| Crystal | Symmetry | System | Functional | Result |
|---|---|---|---|---|
| K3Ag3P2 | R-3m, #166 | using the K3Ag3As2 cell parameters | DFT (r2SCAN) | lowest ω_opt(Γ) (< 0 if imaginary) 59.44 cm-1; ε∞ (isotropic average) 6.658; zero-frequency electronic refractive index (directional average) 2.580 |
| MnFePtAl | F-43m | - | DFT (PBEsol) | average DOS within approximately ±0.2 eV of the Fermi level 0.618 states/eV per atom; ⟨vF⟩ 1.492 10⁵ m/s; spin polarization near EF 85.00 %; polycrystalline shear modulus in the Voigt-Reuss-Hill approximation 85.39 GPa; Hill-averaged Young's modulus 225.9 GPa; elastic stiffness coefficient c11 271.7 GPa |
| TiSiC2 | P-4m2 | - | N12-SX | calculated energy gap 1.75 eV |
| HfSeTe | P3m1, #156 | under biaxial strain of +1% in the (0001) plane | rVV10 | average volume per atom 29.1 A^3/atom |
| TiPd2 | I4/mmm, #139 | +1% axial strain in the [100] direction | PBEsol+DMFT | maximum PM-phase persistent d-shell moment 0.139 Bohr magnetons; highest instantaneous on-site magnetic moment of the d electrons 1.587 Bohr magnetons; mass enhancement m*/m 1.143 |
| HfTiNbSe6 | R3, #146 | - | rVV10 | bulk elastic modulus 39 GPa |
| NbFeAs | F-43m, #216 | - | PET-OMat-S+D3(BJ) (machine-learned potential) | polycrystalline longitudinal elastic wave velocity vl 6.567 km s⁻¹; transverse wave speed cT in a polycrystalline solid 3.702 km s⁻¹; Debye temperature from elastic wave velocities 496.7 K |
| CsRbSn2O3 | R-3m | - | DFT (r2SCAN) | static k value 9.0 |
| Cs2H2TeSe | P1, #1 | - | DFT (PBEsol) | length of lattice vector a 4.907 angstrom; lattice constant b 5.817 angstrom; lattice constant c 7.609 angstrom; calculated density 3.719 g/cc; average nearest-neighbor distance 2.168 angstrom; avg. NN distance (Te) 1.678 angstrom |
| Nb10SnPb | C2/m | -1.5% uniaxial strain along [100] | DFT (PBEsol) | average volume per atom 18.1 A^3/atom |
| KOsF6 | R-3, #148 | - | DFT (PBEsol) | magnetic moment per atom 0.38 Bohr magnetons per atom |
| CsBaCO3F | P-6m2, #187 | - | DFT (PBEsol) | electron band mass 0.52 m_0 |